1. reaction HCOOH* → HCO* + OH* on Ru(0001) precovered with 1.3 PhEt per nm², 1.59 nm² cell, PhEt: ethylbenzene: RPBE//rev-vdW-DF2 (remark: not checked against measurements; an adsorbed state may be short-lived) ΔE<sub>rxn</sub> (species adsorbed separately) -0.26 eV
2. the reaction Ti(N(CH3)2)2(C2H4)Cl* → Ti(N(CH3)2)2Cl* + C2H4* on Al-terminated γ-TiAl(110): r2SCAN+rVV10//rev-vdW-DF2 (remark: this method puts whole depositions too far uphill; the slab's lower magnetic state isn't used) ΔE<sub>rxn</sub> (species adsorbed separately) 0.04 eV
3. MoCl* → Mo* + Cl* on Si-precovered Mo(110) (14.3 Si/nm²), in-plane cell area 1.12 nm²: rev-vdW-DF2 (remark: this method puts whole depositions too far uphill; the surface itself rearranges) ΔE<sub>rxn</sub> (species adsorbed separately) 0.16 eV
4. amorphous TiO2, reaction Ti-O + NH3 → Ti-NH2 + H-O of one molecule with one Ti-O bond, mean over 3 typical bonds: rev-vdW-DF2 on r2SCAN+rVV10 geometries (remark: the same calculation in r2SCAN+rVV10 missed its lab check on reaction energies; a learned potential made the glass; the search is unsure in glasses with a metal; at some sites the attacked bond doesn't fully break) energy of reaction from the separated gas molecule and glass, negative when energetically favored 1.47 eV
5. clean GaN(10-10), reaction Al(CH3)3(g) → Al(CH3)2* + CH3* (dissociative adsorption; Al(CH3)2 goes to the N atom and CH3 to the Ga atom) at two bonded surface atoms (bare Ga and bare N), 1.32 nm² cell: rev-vdW-DF2//r2SCAN+rVV10 (remark: not checked against measurements) energy of reaction, from isolated reactants to product -2.61 eV
6. surface reaction NH<sub>2</sub>(ads) → NH(ads) + H(ads) on the Mo/N-terminated (001) plane of β-Mo<sub>2</sub>N: RPBE//rev-vdW-DF2 (remark: not checked against measurements) ΔE<sub>rxn</sub> (species adsorbed separately) -0.09 eV
7. reaction (Cp)* → cyclo[CCHCHCHCH]* + H* on Si-terminated CoSi2(111) precovered with 16.1 Si per nm², in-plane cell area 1.12 nm²: RPBE//rev-vdW-DF2 (remark: not checked against measurements) ΔE<sub>rxn</sub> (species adsorbed separately) 0.23 eV
8. CH<sub>3</sub>C(CH<sub>3</sub>)OH(a) → CH<sub>3</sub>C(CH<sub>3</sub>)O(a) + H(a) on the Cu(111) facet: optB88-vdW//rev-vdW-DF2 (remark: not checked against measurements) ΔE<sub>rxn</sub> (species adsorbed separately) -0.54 eV
9. amorphous SiO2 with 4.1 OH per nm², reaction O-H* + CoCp2 → O-Co(C5H5)* + CpH (CoCp2 = bis(cyclopentadienyl)cobalt) at a full inhibitor layer of acetic acid (bound by AcOH + OH* → C2H3O2* + H2O; 3.4 per nm²), 1.45 nm² cell: optB88-vdW//r2SCAN+rVV10 (remark: not checked against measurements; one patch of a glass that a learned potential made; the slab has a lower form) reaction energy from the separated reactants to the adsorbed products 0.35 eV, reaction energy from the separated reactants to the separated products 0.71 eV
10. reaction Ru(Me-amd)2* + H* → Ru(Me-amd)* + HMe-amd* on Al-terminated RuAl(100), HMe-amd: N,N'-dimethylacetamidine, Me-amd: N,N'-dimethylacetamidinate: RPBE//rev-vdW-DF2 (remark: this method puts whole depositions too far uphill) ΔE<sub>rxn</sub> (species adsorbed separately) 0.44 eV
11. scission of surface-bound CCC into surface-bound C2 and a carbon adatom on Ir(211): r2SCAN+rVV10//rev-vdW-DF2 (remark: not checked against measurements) ΔE<sub>rxn</sub> (species adsorbed separately) -0.91 eV
12. GaF<sub>3</sub>(01-12) at its fivefold site, ligand transfer F* + HCl → Cl* + HF, which hands Cl to a top Ga atom (originally bonded to 5 F), surface area of 2.01 nm² per cell: rev-vdW-DF2//r2SCAN+rVV10 (remark: not checked against measurements; the ligand ends on another atom) reaction energy from the separated reactants to the separated products -0.24 eV
13. β-phase Si<sub>3</sub>N<sub>4</sub>(0001) with surface group densities of 6.0 nm⁻² (NH<sub>2</sub>) and 6.0 nm⁻² (NH), reaction N-H* + N-SiH2(NEt2)* → (N)2SiH2* + HNEt2 (later ligand exchange; following N-H* + SiH2(NEt2)2 → N-SiH2(NEt2)* + HNEt2; the grafted Si is bonded to one NH of the surface), A = 1.50 nm² per surface cell: rev-vdW-DF2//r2SCAN+rVV10 (remark: not checked against measurements) ΔE<sub>rxn</sub> (separated products) 0.65 eV, reaction energy to the adsorbed products, before desorption 0.31 eV, energy needed to release the adsorbed product into the gas phase 0.34 eV
14. surface reaction SiCl<sub>2</sub>OC(CH<sub>3</sub>)(CHC(CH<sub>3</sub>)(O))(ads) → acac(ads) + SiCl<sub>2</sub>(ads) on MnP-type RhSi(011) with Si termination (lattice parameters b < a < c), acac: acetylacetonate: optB88-vdW//rev-vdW-DF2 (remark: not checked against measurements) ΔE<sub>rxn</sub> (species adsorbed separately) 0.46 eV
15. formation of Al(CH<sub>3</sub>CH(CH<sub>2</sub>)CH<sub>3</sub>)(Cp)* and CH<sub>3</sub>CH(CH<sub>2</sub>)CH<sub>3</sub>* from Al(CH<sub>3</sub>CH(CH<sub>2</sub>)CH<sub>3</sub>)2(Cp)* on NiAl(110) terminated by both Al and Ni atoms: RPBE//rev-vdW-DF2 (remark: this method puts whole depositions too far uphill) ΔE<sub>rxn</sub> (species adsorbed separately) -0.36 eV
16. H abstraction from Rh(acac)3* by the Rh(211) surface to form Rh(CH<sub>3</sub>C(O)CHC(CH<sub>2</sub>)O)(acac)2* and H*, acac: acetylacetonate: rev-vdW-DF2 (remark: this method puts whole depositions too far uphill) ΔE<sub>rxn</sub> (species adsorbed separately) -1.73 eV
17. dissociation of adsorbed CH<sub>3</sub>N into adsorbed CH<sub>2</sub>N and H on Si/Ti-terminated C54 TiSi<sub>2</sub>(131) (a < b < c setting): r2SCAN+rVV10//rev-vdW-DF2 (remark: not checked against measurements) ΔE<sub>rxn</sub> (species adsorbed separately) 0.38 eV
18. otherwise H-covered Si(001)-2×1, reaction BH3(g) → BH2* + H* (dissociative adsorption) at the two atoms of one dimer (bare Si and bare Si), 2.36 nm² cell: HSE06-D3(BJ)//r2SCAN+rVV10 with a CCSD(T) cluster correction (remark: not checked against measurements) energy of reaction, from isolated reactants to product -2.11 eV
19. amorphous Al2O3 with 7.2 OH per nm², reaction [C4H12NSi]* + Mo(PhEt)2 → [C4H12NSi]Mo(PhEt)* + PhEt (Mo(PhEt)2 = bis(ethylbenzene)molybdenum) at a full inhibitor layer of bis(dimethylamino)dimethylsilane (bound by SiMe2(NMe2)2 + H* → SiC4H12N* + C2H7N; 1.8 per nm²), 1.11 nm² cell: rev-vdW-DF2//r2SCAN+rVV10 (remark: not checked against measurements; one patch of a glass that a learned potential made; the slab has a lower form) reaction energy from the separated reactants to the separated products 2.04 eV
20. reaction Ni(CH2CHCH2)(Cp)* → Ni(CH2CCH2)(Cp)* + H* on Si-terminated NiSi2(111): optB88-vdW//rev-vdW-DF2 (remark: this method puts whole depositions too far uphill) ΔE<sub>rxn</sub> (species adsorbed separately) -0.45 eV
21. dissociation of adsorbed SiH<sub>3</sub>SiH<sub>2</sub> into adsorbed SiH<sub>3</sub> and SiH<sub>2</sub> on the Si-terminated Mo<sub>3</sub>Si(110) surface: rev-vdW-DF2 (remark: not checked against measurements; an adsorbate has partly split) ΔE<sub>rxn</sub> (species adsorbed separately) -0.24 eV
22. elementary step SiCl<sub>3</sub>OH* + * → SiCl<sub>3</sub>* + OH* on tetragonal WSi<sub>2</sub>(112) with Si termination: r2SCAN+rVV10//rev-vdW-DF2 (remark: not checked against measurements) ΔE<sub>rxn</sub> (species adsorbed separately) -1.19 eV